Q: What does DFT-r2SCAN give for Zr2TcAl [P4/mmm]?
A: The volumetric mass density is 6.89 g/cm³, the E$_{compound}$ − E$_{competing}$ phases is -2 meV per atom, the E$_{coh}$ per atom is 5.82 eV/atom and the DOS at the Fermi level is 0.30 per eV per atom.

Q: What does r²SCAN+U give for tetragonal RbCrF$_{4}$ [No. 127]?
A: The volume per atom is 14.9 A^3/atom.

Q: What does r²SCAN+rVV10 give for trigonal MgGa$_{2}$Te$_{4}$ [No. 164]?
A: The volumetric mass density is 5.21 g/cm³, the E$_{compound}$ − E$_{competing}$ phases is 25 meV per atom and the E$_{coh}$ per atom is 3.10 eV/atom.

Q: What does DFT-r2SCAN give for triclinic Li$_{11}$Nb$_{12}$O$_{36}$ [No. 1]?
A: The volumetric mass density is 4.60 g/cm³, the E$_{compound}$ − E$_{competing}$ phases is 29 meV per atom and the E$_{coh}$ per atom is 6.09 eV/atom.